Computed values

At the r2SCAN level, tetragonal BeTe (P42/mnm) (at 2 GPa) shows a lattice constant a of 6.800 Å, a lattice constant c of 3.983 Å, a density of 4.927 g/cm³, a mean distance to the nearest neighbour of 2.403 Å, a shortest distance from Te to its first shell of neighbours of 2.403 Å and a longest distance from Te to its first shell of neighbours of 2.454 Å. Experiment gives BeTe (zincblende, F-43m) at ambient pressure a density of 5.09 g/cm³ (calculated density).